First-principles data

At the HISS level, a neutral vacancy on the Si sublattice (site 4 of 6) in NbSi3C4 (Pm) (32-atom cell) (remark: doubtful: the average over energy may be far from the value at the Fermi level itself, and can even change the other way) shows a DOS within ~0.4 eV of EF of 0.078 states/eV per atom.

According to r2SCAN, a neutral vacancy on the Pb sublattice (site 2 of 2) in Mg3Pb4S7 (R-3m) (42-atom cell) has a mean outward relaxation of the nearest neighbours around the defect of 0.051 angstrom and a maximum atomic displacement in the host lattice of 0.136 angstrom.

According to PBEsol, a neutral Cu vacancy in CuTiGe (P63mc) (36-atom cell) has a DOS within ~0.4 eV of EF of 0.501 states/eV per atom.

At the r2SCANh level, ordered Sn0.25Ge0.75O (P1) shows a theoretical bandgap of 2.59 eV.

According to HSE06, Ra2LuMoO6 (Fm-3m) (remark: doubtful: it includes the strain energy of another functional's geometry) has an E_f of -2.74 eV/atom.

At the HSE06 level, a Br-on-B substitution in MnB2 (P6/mmm) (1 in 16) shows a net magnetic moment of the simulation cell (spin only) of 0.093 μB and a largest local spin magnetic moment μ_spin of 3.789 μB.

At the SOGGA level, an I-on-Te substitution in MgPd5Te (P4/mmm) (1 in 4) shows a DOS within ~0.4 eV of EF of 0.351 states/eV per atom.

At the r2SCAN level, an isolated sheet of In2ZrI6 (R-3) (3 layers) shows an E_vac − E_CBM of 4.17 eV.

According to PBEsol, Bi substituting for Sn (next to 2 Ge and 2 Sn) in Sn2GeSi (I212121) (1 in 16) has a theoretical energy gap between occupied and unoccupied states of 0.000 eV.

At the PBEsol level, Na5H4F (C2/m) shows a K0 of 28 GPa.

According to r2SCAN, a Pb-on-Sn substitution (site 1 of 2) in Mg2Sn5 (P4/mbm) (5% Pb) has a unit-cell parameter a of 10.49 angstrom, a lattice parameter c of 3.269 angstrom and a change in average atomic volume of 1.077 %.

At the r2SCAN+SOC level, Ca2Pd6Ge3 (P-62m) (remark: doubtful: it includes the strain energy of another functional's geometry) shows an E_f of -0.66 eV/atom.

At the r2SCAN level, Lu substituting for Sc (site 1 of 3) in MgSc5 (P-6m2) (1 in 20) shows a DOS within ~0.4 eV of EF of 1.578 states/eV per atom.

According to r2SCAN, a N-on-P substitution (next to 4 In) in ordered In0.875Al0.125P0.25As0.75 (Pmm2) (1 in 4) has a substitution energy E_sub of 1.27 eV.

According to PET-MAD-S 1.6 (machine-learned potential), Y5Cu4Ga (P4/mmm) has a cell volume per atom of 21.2 Å³/atom.

According to vdW-DF-C09, a Co-on-Al substitution (site 5 of 7) in WAl4 (P1) (1 in 24) has a DOS within ~0.4 eV of EF of 0.425 states/eV per atom.